Computed values

phenol adsorbed on bare Mo(110) (molecularly adsorbed at 0.89 per nm²) was studied in rev-vdW-DF2, where its shortest bond length between an C atom of the adsorbate and an Mo atom of the surface equals 2.21 angstrom. Within r2SCAN+rVV10, SiPh(OMe)3 adsorbed on bare β-Mo2N(001) (molecularly adsorbed at 0.69 per nm²) (remark: the surface is metastable, as it has a lower form) is found to have a shortest bond length between an C atom of the adsorbate and an Mo atom of the surface of 2.20 angstrom, a shortest bond length between an O atom of the adsorbate and an Mo atom of the surface of 2.26 angstrom, a largest change in C-C bond length on adsorption of 0.097 angstrom, a largest change in Si–O bond distance upon adsorption of 0.055 angstrom and a largest change in Si–C bond distance upon adsorption of -0.027 angstrom.